First-principles data

| formula | space group | system | functional | result |
|---|---|---|---|---|
| K6Co2O5 | P42/mnm, No. 136 | (111) face, K2O termination above K and, on the other side, K termination above K and 2 K | r2SCAN+U | mean surface energy 0.34 J/m²; filled surface states above valence top 0.23 eV; empty surface states below conduction bottom 0.99 eV; mean tensile surface stress averaged over directions 0.4 N/m |
| LaNi2AsN | Cmcm, No. 63 | (010) face, 2 Ni termination above As and, on the other side, La termination above 2 N | DFT-r2SCAN | mean surface energy 1.05 J/m²; mean tensile surface stress averaged over directions 0.8 N/m |
| Ag2AlBSe4 | I-4 | (110) surface, ending in Se over AgB and, on the other side, ending in Se over AgAl | DFT-r2SCAN | mean surface energy 0.33 J/m²; mean tensile surface stress averaged over directions 0.8 N/m |
| La2Cu2In | P4/mbm, No. 127 | (110) face, La termination above 2 In and, on the other side, Cu termination above La2Cu2 | DFT-r2SCAN | mean surface energy 1.05 J/m²; mean tensile surface stress averaged over directions 0.9 N/m |
| Ca3AgAl3Ge2 | P-62m | (11-21) surface, ending in 2 Ge over 2 Ca and, on the other side, ending in AgAl over Ca | DFT-r2SCAN | mean surface energy 0.99 J/m²; mean tensile surface stress averaged over directions 0.9 N/m |
| TiFe6Al6 | Immm, No. 71 | (011) face, 2 Fe termination above 2 Al and, on the other side, 2 Al termination above Fe | DFT-r2SCAN | mean surface energy 2.19 J/m²; mean tensile surface stress averaged over directions 1.6 N/m |
| Cr3GaC | Pm-3m | (111) surface, ending in C over Cr3Ga and, on the other side, ending in Cr3Ga over C | DFT-r2SCAN | mean surface energy 2.18 J/m²; mean tensile surface stress averaged over directions 0.0 N/m |
| DyFe4Al8 | I4/mmm, No. 139 | (101) face, Al termination above Fe2Al2 and, on the other side, Al termination above DyFe2Al2 | DFT-r2SCAN | mean surface energy 1.84 J/m²; mean tensile surface stress averaged over directions 0.5 N/m |
| BiSe2 | C2/m, No. 12 | (001) face, Se termination above Bi | r2SCAN+rVV10 | mean surface energy 0.26 J/m²; mean tensile surface stress averaged over directions 0.4 N/m |
| GdY15O24 | C2 | (110) surface, ending in YO3 over 2 Y and, on the other side, ending in YO2 over Y2O2, YO2 and Y | DFT-r2SCAN | mean surface energy 1.34 J/m²; filled surface states above valence top 0.28 eV; empty surface states below conduction bottom 0.70 eV; mean tensile surface stress averaged over directions 0.3 N/m |
| Ti4InGaN2 | P-6m2 | (10-11) surface, ending in Ti over N and, on the other side, ending in Ga over Ti and N | DFT-r2SCAN | mean surface energy 1.80 J/m²; mean tensile surface stress averaged over directions 2.0 N/m |
| CaFeO3 | P21/c | (001) surface, ending in half a plane of O over CaO and, on the other side, ending in half a plane of O over Fe | DFT-r2SCAN | mean surface energy 1.42 J/m²; mean tensile surface stress averaged over directions 0.4 N/m |